DFT results

- trigonal MgLa3Al2 (P-3m1): DFT-PBEsol density of electronic states g(E) within roughly 0.4 eV on either side of the Fermi level 0.750 states/eV per atom